Calculated properties

r²SCAN+rVV10 gives Rb2AgPS4 (space group P-1, #2) an average atomic basin volume of rubidium from Bader analysis of 28.1 Å³, an average atomic basin volume of silver from Bader analysis of 21.8 Å³, an average atomic basin volume of phosphorus from Bader analysis of 10.4 Å³ and an average atomic basin volume of sulfur from Bader analysis of 31.1 Å³.
r²SCAN+rVV10 gives NaPb2BiCl8 (space group P2/m) a me* at 6° from [10−1] of 0.78 m0, an electron effective mass along the b axis of 2.1 m0 and a me* at 8° from [101] of 2.6 m0.
hybrid DFT (HSE06) predicts that C14H13AgClN5O4 (space group P21/m) has a calculated direct band gap of 2.85 eV and a calculated SOC-corrected band gap of 2.82 eV.
r²SCAN+U predicts that KNpPuBr6 (space group P-31c, #163) has an energy above hull (E_hull) of 20 meV per atom and a density of 4.68 g/cm³.
DFT (r2SCAN) predicts that Cu5AuZn4 (space group P4/mmm) has a Fermi-level density of states g(EF) in the presence of SOC of 0.25 per eV per atom.
DFT (r2SCAN) gives SrPdPtSn (space group R3m, #160) a σ_abs/V for a small spherical nanoparticle in water at λ = 400–700 nm of 35 μm²/μm³ and a σ_abs/V for a small spherical nanoparticle in water at λ = 700–1350 nm of 3.0 μm²/μm³.
DFT (r2SCAN) gives HfTi2Nb3 (space group P-1, #2) a density of electronic states at εF of 1.34 per eV per atom.
DFT (r2SCAN) gives Ca2PtAl3 (space group R-3m) a real part of the relative permittivity at 633 nm of -11 and an imaginary part of the dielectric function at 633 nm of 15.